DFT results

Q: What does r²SCAN give for NaLiCuF6 in P312?
A: The DOS within ~0.2 eV of EF is 0.586 states/eV per atom, the spin polarisation in the vicinity of the Fermi level is 100 % and the highest spin moment of any atom is 0.640 μB.

Task: estimate the mTASK result for a neutral Ga-on-P antisite (next to 1 Ga and 3 In) in In4Ga2P3Sb3 in C2 (24-atom cell).
Answer: calculated largest gap near EF 0.294 eV and calculated gap between the highest occupied and lowest unoccupied levels 0.000 eV

Task: estimate the r2SCAN+rVV10 result for a sheet of Ge4SSe3 in Cmc21 (1 layer) (remark: doubtful: it relaxed to a cell whose proportions differ from the given one's by over 8%).
Answer: energy of cleavage 0.46 J m-2

Q: What does N12 give for tetragonal InAgCa2Se4 in I-42m?
A: The bulk modulus B0 is 39 GPa.

Task: estimate the r²SCAN result for tetragonal Rh3FeSc4 in I4/mmm.
Answer: C33 264.9 GPa, C44 59.82 GPa, Poisson's ratio from the Hill-averaged bulk and shear moduli 0.293, isotropic aggregate VP 5.811 km/s, transverse wave speed cT in a polycrystalline solid 3.144 km/s and Debye temperature derived from elastic moduli 413.5 K

Task: estimate the HSE06 result for LiPdH in P4/mmm.
Answer: DOS within ~0.4 eV of EF 0.115 states/eV per atom

Task: estimate the HSE06 result for Se substituting for P in K2AuP in Cmcm (1 in 8) (remark: doubtful: it includes the strain energy of another functional's geometry).
Answer: substitutional energy -0.08 eV

Task: estimate the r²SCAN result for the (10-10) surface of trigonal MoWC in P-3m1 (7.9 Å thick film).
Answer: DOS within ~0.2 eV of EF 0.619 states/eV per atom

Task: estimate the PBEsol result for monoclinic ordered Al0.75In0.25S in Pm.
Answer: bulk modulus B0 27 GPa

Task: estimate the r²SCAN result for triclinic NiCu5Pt in P1.
Answer: E_f -0.06 eV atom⁻¹

Task: estimate the HSE12 result for the (100) surface of orthorhombic ordered Mg0.5Zn0.5O in Pmma (19.1 Å thick film).
Answer: electron affinity 1.83 eV

Q: What does LDA give for the point defect Se(S) (next to 4 Ag and 2 Y) in monoclinic AgYCaS3 in C2/m (1 of 18 replaced) (remark: doubtful: it includes the strain energy of another functional's geometry)?
A: The substitutional energy is 0.49 eV.

Task: estimate the r²SCAN result for orthorhombic Ni5Pt6Mo in Immm.
Answer: net magnetization 0.34 μB/atom

Task: estimate the optB88-vdW result for cubic PdV7 in Im-3m.
Answer: calculated energy gap 0.00 eV

Task: estimate the MACE-MPA-0 (machine-learned potential) result for the neutral point defect Vac(Zr) (next to 4 Ag and 8 Zr) in tetragonal AgZr4Hf in P4/mmm (24-atom supercell, referenced to the pure elements).
Answer: E_f 2.09 eV

Task: estimate the SCAN result for an isolated sheet of trigonal Sn2HfS6 in P-31m (N = 3 layers).
Answer: ionization energy 7.10 eV

Q: What does r2SCAN+D3(BJ)-ATM give for Cu substituting for Mg (site 2 of 2) in Mg3Zn5O8 in Fmm2 (1 in 6)?
A: The net magnetic moment of the simulation cell (spin only) is 1 μB and the highest spin moment of any atom is 0.667 μB.

Q: What does HISS give for the (100) surface of tetragonal NiRhP in P4/nmm (8.7 Å thick film) (remark: doubtful: it includes the strain energy of another functional's geometry)?
A: The surface energy γ is 2.03 J m-2.

Q: What does r2SCAN+SOC give for the (101) surface of tetragonal ordered Mg1.5Zn0.5Au in P4/mmm (9.4 Å thick film)?
A: The work function is 3.93 eV.

Q: What does vdW-DF2 give for a neutral Al-on-Ni antisite (site 1 of 3) in Ru2CoNi3Al6 in P3m1 (36-atom cell)?
A: The DOS within ~0.4 eV of EF is 0.400 states/eV per atom.

Q: What does r²SCAN give for the neutral point defect Vac(In) (site 1 of 8) in monoclinic In8N3Sb5 in Cm (48-atom supercell, referenced to the pure elements)?
A: The E_f is 0.92 eV.

Task: estimate the r²SCAN result for a (10-10) film of KCoCl3 (about 12 Å thick (on the ordered crystal's own axes)).
Answer: net magnetization 0.60 μB/atom

Task: estimate the PBEsol result for monoclinic In4AuPd7 in Cm (well-separated dopants).
Answer: DOS within ~0.4 eV of EF 0.347 states/eV per atom

Task: estimate the r²SCAN result for the neutral point defect Vac(In) (site 1 of 7) in monoclinic In7P4As3 in Cm (42-atom supercell) (remark: doubtful: the moment doesn't fit the electron count, so bands are partly filled on this k-mesh).
Answer: net magnetic moment of the simulation cell (spin only) 0.705 μB and highest spin moment of any atom 0.128 μB